DFT results

Task: estimate the PBEsol on HSE06 geometries result for a complex of hafnium incorporated on the silicon sublattice and an oxygen vacancy (Hf_{Si}–V_{O}) in low quartz (SiO₂) (charge +1, spin 1/2, about C1 symmetry, nucleus: O with 2 Si at 1.59 to 1.65 Å, 1.59 Å from the atom with the most spin) (remark: this charge is never the stable one).
Answer: isotropic hyperfine interaction with the oxygen-17 nucleus -52.7 MHz, anisotropic ¹⁷O hyperfine coupling constant b (A∥ = a + 2b) -12.3 MHz, ¹⁷O quadrupolar coupling constant C_Q -4.88 MHz and Voronoi spin population of the atom 0.080 electrons

Task: estimate the r2SCAN on HSE06 geometries result for a complex of aluminum incorporated on the hafnium sublattice and nitrogen incorporated on the oxygen sublattice (Al_{Hf}–N_{O}) in monoclinic HfO₂ (charge +3, spin 1/2, on the O site with 3 Hf at a mean 2.08 Å, about C1 symmetry, nucleus: O with 1 Al at 1.85 Å and 3 Hf at 2.19 to 2.26 Å, 2.61 Å from the atom with the most spin) (remark: in a test radical the isotropic part was over 25% off the all-electron value).
Answer: isotropic hyperfine interaction with the oxygen-17 nucleus -2.85 MHz and anisotropic ¹⁷O hyperfine coupling constant b (A∥ = a + 2b) -2.48 MHz